DFT results

According to one-shot HSE06 on r2SCAN+rVV10 orbitals and geometries, a freestanding polar orthorhombic (Pmn2_1) HfO2 (010) slab with 6 cation layers (H2O adsorbed on both surfaces at 1 per 26 Å² each, indexed to lattice parameters 3.4, 5.1 and 3.8 Å) (remark: not checked against measurements; sensitive to the arrangement of H) has a change in ionization potential relative to the bare film (from the bulk VBM, averaged over both surfaces) of -1.67 eV.
According to PBEsol, the band of the Si-O stretch of OH bonded to Si (mixed with the motion of the slab's own bonds; 3 modes per cell) at the reacting site after the step Y-O-H* + HfCl4 → Y-O-HfCl3* + HCl (earlier: YCp3 binds at O-H and loses Cp as CpH, then H2O replaces the grafted group's Cp with OH, releasing CpH (twice)) on α-cristobalite SiO2(101) surface with 4.9 single silanol groups per nm² (cell area 1.6 nm²) (remark: not checked against measurements; another conformer than in r2SCAN+rVV10; one OH had gained or lost an atom beforehand, which the equation doesn't show; the product may have lower forms) has an infrared band strength per cell for out-of-plane polarisation of 310 km/mol.